Substitutional C on the N site in wurtzite gallium nitride (P63mc, No. 186) was studied in r2SCAN, against HSE06's band edges, where its deepest defect energy level (above the VBM or below the CBM, whichever is closer) equals 1.14 eV and its EA − EV of the dopant equals 1.14 eV.